Crystal & System & Method & Remark & Hf Bader charge (ground state) [e] & QTAIM charge of Hf in the presence of the core hole, including the hole's charge [e] \\
\hline
amorphous HfO2 with 6.7 OH per nm² & surface Hf atom (bonded to 6 O, and to Cl of the adsorbate; 3.1 Å below the adsorbate-free surface's top heavy atom) beside the adsorbed product of the step O-H* + O-HfCl3* → (O)2HfCl2* + HCl (earlier: HfCl4 binds at O-H and loses Cl as HCl), coverage 0.84 per nm² & r²SCAN on r²SCAN+rVV10 geometries & one small patch, and a learned potential made the glass; the product may have lower forms & 2.64 & 2.77 \\